Within r²SCAN, CdTe (-0.8% uniaxial strain along [001]) is found to have a calculated direct gap E_g,dir of 1.146 eV. Experimentally, unstrained CdTe (F-43m) has a band gap of 1.44 eV (298 K). Within GGA-PBE, ZrCu (Cmcm, orthorhombic) is found to have a heat of formation of -0.13 eV per atom. Al6Zr10O (P-31m, trigonal) was studied in GGA-PBE, where its volume equals 19.4 A^3/atom. Al2Ni (C2/m, monoclinic) (-0.75% biaxial strain in the (001) plane) was studied in EAM (force field), where its strain energy equals 1.227 meV atom⁻¹ and its mean in-plane stress σ_∥ (positive = tensile) equals -1.897 GPa.